When an O atom (bonded to 2 In and 1 Ga; to 2 In, 1 Ga and 1 Zn without the defect; 2.03 Å from the defect) at an O vacancy (charge +2; the missing O was bonded to 3 In and 1 Ga; nearest metals Ga at 2.2 Å, In at 2.2 Å, In at 2.3 Å, In at 2.6 Å and Ga at 3.4 Å) in amorphous InGaZnO<sub>4</sub> (a-InGaZnO<sub>4</sub>) is calculated with r2SCAN (remark: such values missed their lab check; a learned potential made the glass), the ¹⁷O quadrupolar coupling constant C_Q is 6.33 MHz and the EFG asymmetry parameter η is 0.38.
We ran B2GP-PLYP-D3(BJ)//ωB97X-D3(BJ) on gaseous IrO2Br2 (name: dibromodioxoiridium) (remark: not checked against measurements; spin-contaminated) and found that its AIE is 8.78 eV, its vertical EA is 3.05 eV and its EA_adiab is 4.72 eV.
When Ag_4 cluster on monolayer WS<sub>2</sub> (lowest-lying isomer found, unreacted with the support) is calculated with PBEsol (remark: the same calculation in r2SCAN+rVV10 missed its lab check), the −E<sub>form</sub> per atom of the adsorbed cluster, relative to isolated adatoms (positive = stable) is 0.96 eV, the energy required to detach a single atom from the cluster onto the bare surface as an isolated adatom is 1.46 eV, the excess energy per atom relative to the bulk metal is 1.45 eV, the E<sub>b</sub> = (E<sub>slab</sub> + n E<sub>atom</sub> − E<sub>cluster</sub>/slab)/n is 1.64 eV and the fragmentation energy into adsorbed clusters of 2 and 2 atoms is 1.37 eV.
When Cl at the Σ11 (332)[1-10] symmetric tilt grain boundary of fcc Cu (solute replacing Cu at 1.1 Å from the GB plane, coverage of 1 atom per 1.20 nm²) is calculated with r2SCAN (remark: this method missed its lab check), the segregation energy relative to a substitutional site in bulk Cu (negative = favorable segregation) is -0.94 eV.
When the hydrogen-iron pair (H<sub>i</sub>–Fe<sub>i</sub>) in diamond cubic Si (charge +1, spin 1, about Cs symmetry, nucleus: Si with 1 H at 1.72 Å, 1 Fe at 2.30 Å and 4 Si at 2.35 to 2.55 Å, 2.3 Å from the atom with the most spin) is calculated with DD-PBE0 on HSE06 geometries, the local spin population from Voronoi analysis is -0.004 electrons.
We ran r2SCAN+rVV10//rev-vdW-DF2 on an adlayer of CH3C on Si-terminated CoSi2(111) (1.12 nm² cell) (remark: not checked against measurements) and found that its E<sub>f</sub> per adsorbate at 0.9 nm⁻² (average, referenced to CH<sub>4</sub>(g) and H<sub>2</sub>(g)) is 2.53 eV.
When Cl atom elimination from ZrCl<sub>3</sub>(NC<sub>4</sub>H<sub>8</sub>) upon gas-phase electron capture to leave the ZrCl<sub>2</sub>(NC<sub>4</sub>H<sub>8</sub>)⁻ anion (ligand: pyrrolidino) is calculated with ωB97M-V//ωB97X-D3(BJ) (remark: not checked against measurements), the thermochemical threshold at 0 K is 4.19 eV.
When perovskite SrTiO3 with 1 Hf for Ti in 4 formula units ((001) film clamped to the lattice of SrMoO3, space group P1, pseudocubic axes a ≤ b) is calculated with LDA (remark: the same calculation in PBEsol on the r2SCAN+rVV10 structure missed its lab check; for one orientation of the dopants), the a-axis high-frequency permittivity ε<sub>∞</sub> is 5.56, the ε^∞_bb is 5.58 and the optical-frequency dielectric constant for E ∥ c is 5.56.
We ran r2SCAN with HSE06 band edges on rhenium replacing indium in cubic In<sub>2</sub>O<sub>3</sub> (24d Wyckoff site, 6 O neighbors at an average of 2.19 Å, most favourable growth conditions, Δμ_Re = 0 eV and Δμ_In = -0.93 eV relative to the elemental phases) (remark: a lower state may be missing; an unsure finite-size correction; not checked against measurements) and found that its charge-state +4 formation energy (E<sub>F</sub> at the VB maximum) is -6.86 eV.
We ran HSE06 on an In atom (bonded to 4 O at 2.03 to 2.17 Å; 4.4 Å into the amorphous In3GaZn2O8 from the interface) in a stack of a-Al<sub>2</sub>O<sub>3</sub>/a-In<sub>3</sub>GaZn<sub>2</sub>O<sub>8</sub> stack (remark: one small model of the interface) and found that its ground-state In partial charge from intrinsic atomic orbitals is 1.26 e.
When one phosphorus atom incorporated on the aluminum sublattice of NiAl at 4.2 Å below the Al/Ni-terminated (110) face is calculated with BEEF-vdW on rescaled rev-vdW-DF2 geometries (remark: the same calculation in rev-vdW-DF2 missed its lab check on pure metals), the substitution energy E<sub>sub</sub> with PH<sub>3</sub> gas minus 3/2 H<sub>2</sub> as the P reservoir and solid Al as the Al reservoir is 1.07 eV.
When an O atom (bonded to 1 In, 1 Ga and 1 Zn; to 1 In, 1 Ga and 2 Zn without the defect; 2.74 Å from the defect) at interstitial H (charge -1; as a hydroxyl; nearest metals Ga at 2.3 Å, Zn at 2.4 Å, Zn at 2.7 Å, Zn at 2.8 Å and In at 3.0 Å) in amorphous indium gallium zinc oxide with an atomic ratio of In:Ga:Zn = 1:3:6 is calculated with LAK on r2SCAN geometries (remark: such values missed their lab check; a learned potential made the glass; metals trap two of the electrons, and in HSE06 such forms are almost never as stable as charge +1; the sign means little, as η is near 1), the ¹⁷O quadrupolar coupling constant C_Q is 3.14 MHz.
When the etch step (*O)3SiF + COF2(g) → (*O)2SiF2 + *OCOF (COF2 breaking the Si-O back bond) on α-cristobalite SiO<sub>2</sub>(101) surface with 4.9 single silanols/nm² (lateral cell size: 1.63 nm²) is calculated with r2SCAN+rVV10, the r(Si–F) (newly formed bond, product) is 1.57 angstrom and the r(O–C) (newly formed bond, product) is 1.33 angstrom.
When the elementary step N<sub>2</sub>H<sub>4</sub>* → NH<sub>2</sub>NH* + H* over Mo(110) in the presence of 1.1 adsorbed PhEt molecules per nm² (1.75 nm² cell, PhEt: ethylbenzene) is calculated with RPBE//rev-vdW-DF2 (remark: the clean surface's cell may differ in width), the E<sub>TS</sub>(covered) − E<sub>TS</sub>(clean), both relative to the gas phase is 0.12 eV.
We ran rev-vdW-DF2 on SiCl2I2 adsorbed on Si-terminated TiSi(210) (axes b < c < a) (remark: this method missed its lab check; an adsorbate has partly split; some starts fell apart, so it may be short-lived) and found that its adsorption energy E<sub>ads</sub> (negative = bound) is -2.09 eV and its energy of formation from HCl(g), SiH<sub>4</sub>(g), HI(g) and H<sub>2</sub>(g) is -4.96 eV.
We ran optB88-vdW//rev-vdW-DF2 on the elementary step CH<sub>3</sub>C(CH)CH<sub>2</sub>* → CH<sub>3</sub>C(CH)CH* + H* on Si-terminated MoSi<sub>2</sub>(10-11) (hexagonal phase) (remark: not checked against measurements) and found that its reaction energy at infinite separation of the adsorbed species is -0.44 eV.